Calculated properties

Within HSE, HfPd8 [I4/mmm] (+3% uniaxial strain along [001]) is found to have a volume of 15.5 Å³/atom. Fe2CoAl2Ga2 [#69] was studied in GGA-PBEsol, where its D(E) averaged from about 0.2 eV below to about 0.2 eV above E_F equals 0.457 states/eV per atom. C24H16S2 [P21/c] (at 1.5 GPa) was studied in HSE06+D3, where its calculated bandgap energy equals 2.35 eV. Within r²SCAN, PbHgZn2Te2Se2 [#1] (remark: doubtful) is found to have a directional harmonic mean hole mass ⟨1/m_h*⟩⁻¹ of 0.681 m_e. Within WC, YAgSn [P63mc] (+3.6% biaxial strain in the (0001) plane) is found to have a D(E) averaged from about 0.2 eV below to about 0.2 eV above E_F of 0.189 states/eV per atom. Within GGA-PBEsol, Ni3Se [#63] is found to have a D(E) averaged from about 0.2 eV below to about 0.2 eV above E_F of 1.118 states/eV per atom. Sr4CaSnS6 [#12] was studied in r²SCAN, where its formation energy from the elements equals -2.10 eV per atom. Within GGA-PBEsol, MnPd5 [#38] is found to have a volume of 14.4 Å³/atom. Sc3SnP2 [#194] was studied in DFT-LDA, where its formation energy from the elements equals -1.35 eV per atom. Zr4CuIn3 [#123] was studied in GGA-PBEsol, where its elastic constant C33 equals 157.8 GPa, its elastic constant C44 equals 74.10 GPa, its VRH Poisson's ratio equals 0.291, its longitudinal sound speed in the polycrystalline material equals 4.737 km/s, its polycrystalline transverse sound velocity equals 2.570 km/s and its Θ_D (elastic) equals 314.2 K. Within HSE, Ti6In2N [P-3m1] (at 4.5 GPa) is found to have a D(E) averaged from about 0.2 eV below to about 0.2 eV above E_F of 0.799 states/eV per atom. Within PET-MAD-S 1.6 (machine-learned potential), Ta5Ir4Pd [#123] (remark: without LO-TO splitting) is found to have a highest Γ-point phonon frequency of 180 1/cm. Zn5CrNi2O8 [#123] was studied in GGA-PBEsol, where its volume equals 9.5 Å³/atom. Within PBEsol+SOC, CoNi5 [P2/m] (+1.5% biaxial strain in the (100) plane) is found to have a magnetization M of 0.79 μB/atom. ZrCoNi6 [#123] was studied in r²SCAN, where its elastic constant C13 equals 158.6 GPa, its elastic constant C33 equals 270.9 GPa, its elastic constant C44 equals 103.5 GPa, its maximum site-projected spin moment equals 2.178 Bohr magnetons, its VRH Poisson's ratio equals 0.322 and its longitudinal sound speed in the polycrystalline material equals 5.817 km/s. strontium zirconate [#63] (+5.4% shear, axes [100] and [001]) was studied in PET-OMAD-S (machine-learned potential), where its energy relative to the unstrained structure equals 9.971 meV per atom and its shearing stress (τ) equals 4.322 GPa.